compound, symmetry, system, functional, remark, magnetic moment [μ_B/atom]
BaVN3(100), "Cmcm, No. 63", slab thickness = 6.4 Å, MS0, -, 0.14
Ca2CuF8(100), "C2/m, No. 12", slab thickness = 4.4 Å, PBEsol, -, 0.09
Ta2CrFe3, "R-3m, No. 166", -, PBEsol, -, 0.22
Ta2VRh3Ni6, "C2/m, No. 12", -, r2SCAN, -, 0.04
Fe6SiGe2(10-10), "P-62m, No. 189", slab thickness = 5.6 Å, HSEsol, -, 1.78
Eu2O2S(11-20), "P-3m1, No. 164", slab thickness = 7.7 Å, HSE06, -, 2.40
MnFe2Ni(100), "I4/mmm, No. 139", slab thickness = 3.5 Å, PBEsol, -, 2.58
WFe2Ni(100), "I-4m2, No. 119", slab thickness = 3.6 Å, PBEsol+SOC, -, 1.27
LiLa2ReO6(010), "P21/c, No. 14", slab thickness = 5.7 Å, r2SCAN, -, 0.00
FePd2Zn, "P4/mmm, No. 123", -, PBEsol, -, 0.83
silver nickel oxide, -, "(100) surface slab, slab thickness of about 10 Å, indexed in the ordered cell, O atoms nearest the surface replaced with Se", PBEsol, -, 0.10
Ta3Nb2Fe(010), "Cmmm, No. 65", slab thickness = 13.5 Å, r2SCAN+rVV10, doubtful, 0.15
AgMnO2, C2/m, -, TM, not the ground state, 1.00
Sr2MnTeO6, I4/m, "(100) surface, 5.6 Å film", HSE06, not the ground state, 0.30
Co8Si(110), "I4/mmm, No. 139", slab thickness = 20.8 Å, PBEsol, -, 1.25
Nb2FeGa3(10-10), "P63/mmc, No. 194", slab thickness = 13.1 Å, PBEsol, -, 0.09